r2SCAN predicts that NbMo2GeSi5 [Cm] has an E_f of -0.38 eV per atom.
PET-MAD-S 1.6 (machine-learned potential) predicts that Sc4N3F3 [C2] has an E_f of -2.80 eV per atom.
PBE+D3(BJ) gives TaReS2Se2 [P-6m2] an E_f of -0.58 eV per atom.
SevenNet-l3i5 (machine-learned potential) predicts that LN-type zinc tin trioxide has an E_f of -1.52 eV per atom.